amorphous InGaZnO4 of low density (5.53 g/cm³), nearest metal to an H on metal at an O vacancy holding one H (charge -1; with two electrons trapped on metals) / HSE06 ΔSCF on r2SCAN geometries (remark: not checked against measurements; a learned potential made the glass; without the cell's charged background, about 0.2 eV higher per unit of positive charge; some sites may ionize in a larger cell; some sites aren't minima in HSE06; some sites include a lasting rearrangement of the glass; most sites are probably less stable than at charge +1) / Ga 2p core-level shift (CLS) averaged over 15 Ga sites and referenced to the mean Ga binding energy in the defect-free film -0.05 eV / lower end of the range of Ga 2p binding-energy shifts ΔEb at 15 Ga sites (zero at the Ga mean of the film without defects) -0.47 eV / Ga 2p binding energy minus its mean over Ga atoms in the defect-free film, highest of 15 sites where the atom in question is Ga 0.89 eV
Ga-Zn-O in the amorphous phase (Ga:Zn at. ratio 2:1), Ga atom (neighbours O at 1.82, 1.86 and 1.91 Å; H at 1.61 Å; nearest metal Ga at 3.06 Å; 1.61 Å from the defect) at an O vacancy with one H 3.6 Å away (charge -1; as H on metal; the missing O was bonded to 2 Ga and 1 Zn; the metals nearest to the vacant site are Ga at 1.5 Å, Ga at 1.6 Å, Zn at 2.1 Å, Ga at 3.2 Å and Ga at 3.2 Å) / HSE06 ΔSCF on r2SCAN geometries (remark: not checked against measurements; a learned potential made the glass; metals trap two of the electrons; includes a lasting rearrangement of the glass; without the cell's charged background, about 0.2 eV higher per unit of positive charge) / Ga 2p binding energy relative to the average for gallium in the defect-free film 0.17 eV